According to DFT-r2SCAN, the vanadium silver carbide V6Ag3C4 (P-31m, no. 162) has a cell volume per atom of 11.9 Å³/atom.

At the r2SCAN+rVV10 level, the rubidium tin telluride Rb2SnTe3 (P-1, no. 2) shows a total magnetic moment per atom of 0.00 Bohr magnetons per atom.